DFT results

1. Ca4MgSi2N6 in Fddd: r2SCAN electron band mass 0.50 mₑ